Simulation summary

Zn at the Σ5 (310)[001] symmetric tilt grain boundary in fcc Ir, 1.07 solute atoms per nm² by PBEsol (remark: the same calculation in r2SCAN missed its lab check) → minimum segregation energy over all sites, relative to the most stable bulk Ir site (negative if bound) -0.36 eV